At the rev-vdW-DF2 level, Sn4 supported on trimethylsilylated α-cristobalite SiO2(101) with OSiMe3 and OH surface densities of 2.4 and 2.4 nm⁻², respectively (putative global minimum, unreacted with the surface) (remark: the same calculation in r2SCAN+rVV10 missed its lab check; an atom lies within the surface; may include a change of the surface itself; includes the cost of raising sunken adatoms to the surface) shows an Eb/n relative to isolated adatoms (positive = attractive) of 1.80 eV and a ΔE for detaching one adatom to infinite separation on the surface of 2.97 eV.

At the HSE06+D3(BJ) level, a molybdenum vacancy near the interface of amorphous HfO2 on monolayer MoS2 (3.0 Å into monolayer MoS2 from interface 1, site bonded to 6 S) (remark: one site in one model; a metastable level; includes a wider rearrangement of the stack; the carrier is trapped on other atoms nearby; not converged with the cell's size; this method missed its lab check) shows a 0/-1 transition energy above the valence-band top of single-layer MoS2 of 1.60 eV, a (0/-1) thermodynamic charge transition level referenced to the conduction-band minimum of monolayer MoS2, positive downward of 0.52 eV, a trap energy ET − EV for the 0/-1 transition, with respect to the a-HfO2 valence band of 2.42 eV and a trap depth below the conduction band of amorphous HfO2, 0/-1 transition of 3.14 eV.